First-principles data

(0001)-oriented SiO2 in the α-quartz phase with an uncovered, siloxane-bridged surface, reaction ZrCl4 → ZrCl3* + Cl* (dissociative adsorption), 1.44 nm² cell | HSE06-D3(BJ)//r2SCAN+rVV10 (remark: not checked against measurements) | reactant adsorption energy (negative if bound): -0.57 eV | reaction energy from infinitely separated reactants to the product, best site found: 2.81 eV
hydrogen-terminated germanium (111) with one Ge-H bond per top-layer atom, etch step (*Ge)3Ge(OCH3) + H2O(g) → (*Ge)2Ge(OCH3)(OH) + *GeH (H2O breaking the Ge-Ge back bond), 1.25 nm² cell | RPBE//r2SCAN+rVV10 (remark: not checked against measurements) | reactant adsorption energy (negative if bound): -0.07 eV | E_rxn (product minus isolated reactants): 1.29 eV